When Zr5Te3S in Cm is calculated with PET-OMat-S (machine-learned potential), the bulk modulus B_0 is 69 GPa.

When chromium gallium carbide (Cr2GaC) in #160 is calculated with PBEsol, the bulk modulus B_0 is 208 GPa. Measurements on Cr2GaC (MAX 211) find a bulk modulus of 188 GPa (anvil cell compression).

When In2Al2PSbAs2 in Cmm2 is calculated with MACE-MPA-0 (machine-learned potential), the bulk modulus B_0 is 61 GPa.

When Ca2Pd2Cu in Fdd2 is calculated with SevenNet-0 (machine-learned potential), the bulk modulus B_0 is 55 GPa.